{"formula": "ordered Ga0.25Al0.75Sb0.25As0.75", "sg": "Amm2", "xc": "r2SCAN+D3(BJ)", "mh* (harmonic average over directions) [mₑ]": 0.221}
{"formula": "ordered Al0.2In0.6Ga0.2P", "sg": "Pm", "xc": "r2SCAN+D3(BJ)-ATM", "mh* (harmonic average over directions) [mₑ]": 0.240}
{"formula": "MgZn4Se5", "sg": "Cm", "xc": "DFT-PBEsol", "mh* (harmonic average over directions) [mₑ]": 0.273}
{"formula": "YLuO3", "sg": "P3m1", "xc": "DFT-PBEsol", "mh* (harmonic average over directions) [mₑ]": 0.866}
{"formula": "YAl2InN4", "sg": "Pmmm", "xc": "DFT-PBEsol", "mh* (harmonic average over directions) [mₑ]": 0.566, "frequency of the highest optical mode at Γ in the computed cell [cm-1]": 698.7}
{"formula": "Al2SeS", "sg": "P63mc", "xc": "PBE+D3(BJ)", "mh* (harmonic average over directions) [mₑ]": 0.512}
{"formula": "Bi1 O8 P2 Sb1", "sg": "Pm", "xc": "DFT-PBEsol", "mh* (harmonic average over directions) [mₑ]": 0.843, "frequency of the highest optical mode at Γ in the computed cell [cm-1]": 1060}
{"formula": "ordered TiPtGe0.5Si0.5", "sg": "R3m", "xc": "DFT-PBEsol", "mh* (harmonic average over directions) [mₑ]": 0.703, "modulus of rigidity (Hill average) [GPa]": 69.24, "E_VRH [GPa]": 183.4, "elastic modulus C11 [GPa]": 280.4, "elastic modulus C12 [GPa]": 128.5}
{"formula": "ordered In0.5Ga0.1Al0.4P0.4As0.6", "sg": "Pm", "xc": "DFT-PBEsol", "mh* (harmonic average over directions) [mₑ]": 0.146, "energy of mixing ΔE_mix (reference states: Ga3Al2P2As3 and In3Al2P2As3, both in space group Cm) [meV/atom]": 0.280}
{"formula": "ordered In0.4Ga0.2Al0.4P", "sg": "Cm", "xc": "WC", "mh* (harmonic average over directions) [mₑ]": 0.252}
{"formula": "ScAlSi2O7", "sg": "C2", "xc": "MS2", "remark": "doubtful", "mh* (harmonic average over directions) [mₑ]": 2.635}
{"formula": "ordered Ba0.5Sr0.5Ag2O2", "sg": "I-4m2", "xc": "DFT-PBE", "mh* (harmonic average over directions) [mₑ]": 0.551}